{"compound": "4H-SiC", "space_group": "P6₃mc", "system": "substitutional vanadium impurity at the silicon site adjacent to a substitutional sulfur impurity at the carbon site, 4H polytype, charge +1, C3v symmetry", "method": "RPBE at r2SCAN's lattice", "mean S–Si distance (defect S to 3 Si neighbours) [angstrom]": 2.182}